DFT results

a (10-13) grain boundary in Ru with S for its roomy atom by r2SCAN (relaxing) → per-defect segregation energy -0.829 eV, grain-boundary free volume 0.820 Å, specific GB resistivity γ 0.5901 fΩ m²